Calculated properties

Calculations on AcAgTeO₆ in No. 149 with LAK yield a volume per atom of 15.4 A^3/atom.
With B3LYP, we obtain for SrMgYTaO₆ in No. 216 a computed band gap Eg of 4.96 eV.
Calculations on Y₂AgZn₄Ga₃ in No. 115 with PBEsol yield a bulk modulus B0 of 90 GPa.
Calculations on ordered Mo₀.₅W₀.₅O₃ in No. 99 ((001) in-plane biaxial strain of -3%) with PET-MAD-S 1.6 (machine-learned potential) yield a volume per atom of 13.8 A^3/atom.
Calculations on corundum-type indium(III) oxide (shear strain of +2.25% between the [0001] and [11̄00] directions) with MACE-MPA-0 (machine-learned potential) yield a strain energy Es of 1.251 meV per atom and a shearing stress (τ) of 1.339 GPa.
With rev-vdW-DF2, we obtain for ruthenium tetroxide in No. 15 ((001) in-plane biaxial strain of -2%) a computed band gap Eg of 2.28 eV.
With rVV10, we obtain for C₂H₈Cl₂N₄Se₂Zn in No. 2 a G_VRH of 6.04 GPa, a Hill-averaged Young's modulus of 15.59 GPa and a Poisson's ratio (Voigt–Reuss–Hill average) of 0.290.
Calculations on Fe₅Pb₂Ge in No. 139 with SevenNet-0 (machine-learned potential) yield a G_VRH of 25.29 GPa, a Hill-averaged Young's modulus of 70.75 GPa, a C11 of 137.7 GPa, a C12 of 96.23 GPa, a C13 of 113.7 GPa and a C33 of 125.9 GPa.
Calculations on vanadium(V) oxide in No. 62 with PBEsol yield a photon energy at which the absorption coefficient reaches 10 μm⁻¹ of 2.427 eV and an extinction coefficient k at 589 nm of 0.016.
With MACE-MPA-0 (machine-learned potential), we obtain for IrCo₅Ni₄ in No. 156 a bulk modulus B0 of 214 GPa.
Calculations on a two-dimensional crystal of bismuth chloride oxide with HSE06@PBE yield a computed band gap Eg of 3.74 eV.
With MACE-MPA-0 (machine-learned potential), we obtain for GdRuGe₂ in No. 11 a G_VRH of 38.61 GPa, a Hill-averaged Young's modulus of 103.3 GPa, a Poisson's ratio (Voigt–Reuss–Hill average) of 0.337, a polycrystalline P-wave velocity of 4.314 km/s, a S-wave velocity of the polycrystalline material of 2.138 km/s and a Debye temperature from elastic constants of 263.9 K.